First-principles data

- amorphous In-Zn oxide (In:Zn = 1:2), H atom (of a hydroxyl; nearest O at 0.973 and 2.33 Å; its O has Zn at 1.98 Å (which has 4 O), Zn at 2.12 Å (4 O), In at 2.57 Å (6 O)) at interstitial H (charge -1; as a hydroxyl; nearest metals Zn at 2.5 Å, Zn at 2.5 Å, Zn at 2.7 Å, In at 2.9 Å and Zn at 3.1 Å): HSE06 on r2SCAN geometries (remark: such values missed their lab check, which had only other elements; a learned potential made the glass; it may ionize in a larger cell; metals trap two of the electrons, and in HSE06 such forms are almost never as stable as charge +1; includes a lasting rearrangement of the glass) C_Q(²H) 0.282 MHz, asymmetry parameter of the nuclear quadrupole interaction 0.03
- amorphous InGaZnO4 with 6.9 OH per nm², reaction O-H* + O-W(NtBu)2(NMe2)* → (O)2W(NtBu)2* + HNMe2 (later ligand exchange; following O-H* + W(NtBu)2(NMe2)2 → O-W(NtBu)2(NMe2)* + HNMe2; the grafted W is bonded to one O and one OH of the surface), 1.16 nm² cell: r2SCAN+rVV10 (remark: this method missed its lab check on barriers; one patch of a glass that a learned potential made) activation energy 1.01 eV, Eb,rev referenced to the adsorbed products 0.45 eV
- beta-Ga2O3, Te-on-O substitution (Te_O), O site type: 3 × Ga at mean 1.91 Å, spin polarization 1 μB at q = +3 and 0 μB at q = +2: DD-r2SCAN (remark: one charge is never the lowest (negative U)) configuration-coordinate difference ΔQ between the q = +3 and q = +2 equilibrium geometries 4.41 amu^½ Å, largest single-atom relaxation between charge states +3 and +2 0.34 Å
- VSi2 [P6222], free-standing 0.46 nm diameter [2-1-10] nanowire, 6 atoms per repeat, as V2Si4: r2SCAN meta-GGA (remark: this method missed its lab check on elements' work functions; magnetic here, unlike the bulk, perhaps spuriously; counted from a Fermi level inside its gap) work function 4.53 eV